Within rVV10, the neutral V_Se defect in Hf₂S₂SeTe (space group P3m1) (24-atom simulation cell, with respect to the elemental phases) is found to have a formation energy of 3.78 eV.
Within vdW-DF-C09, the neutral V_O defect (site 6 of 8) in silicon dioxide (space group P1) (silicon-rich, 24 atoms/cell) (remark: doubtful: it includes the strain energy of another functional's geometry) is found to have a formation energy of 1.15 eV.
Within rev-vdW-DF2, the neutral V_S defect (6-fold site) in niobium sulfide (Nb₃S₄) (space group P6₃/m) (sulfur-rich, 28 atoms/cell) (remark: doubtful: it includes the strain energy of another functional's geometry) is found to have a formation energy of 3.68 eV.
The neutral V_Si defect (site 1 of 3) in SnSi₅Ge₆ (space group Pmm2) (24-atom simulation cell, with respect to the elemental phases) was studied in r2SCAN meta-GGA (remark: doubtful: it includes the strain energy of another functional's geometry), where its formation energy equals 2.63 eV.